Computed values

crystal	symmetry	method	volume [Å³/atom]
trigonal FeOF	P31m, trigonal	r²SCAN+rVV10	10.6
TaCoIr	P63/mmc	r²SCAN	13.9
Tl2PdSnS4	I4/mcm	r²SCAN+rVV10	24.5
tetragonal Mg₂FeIr₅B₂	P4/mbm, tetragonal	r²SCAN	12.8